With GGA-PBEsol, we obtain for P substituting for S in Zn6SSe5 (P3m1) (1 in 4) a length of lattice vector a of 3.941 Å, a length of lattice vector c of 19.48 Å, an average of the 4 shortest interatomic distances from the doping site of 2.311 Å and a ΔV_atom/V_atom of 0.004 %.
With vdW-DF-C09, we obtain for the (110) surface of Fe2CoNi (P4/mmm) (5.1 Å film) (remark: doubtful: it includes the strain energy of another functional's geometry) a γ_surf of 3.29 J m⁻².
Calculations on a (100) thin film of Pt2GeSi (about 10 Å thick ({110} on the underlying tetragonal axes), with Ti for the outermost Ge) with r²SCAN+rVV10 yield a DOS within ~0.2 eV of EF of 0.431 states/eV per atom.
Calculations on the C1b MnNiSb(110) surface (10.3 Å film) with r²SCAN yield a workfunction of 4.58 eV.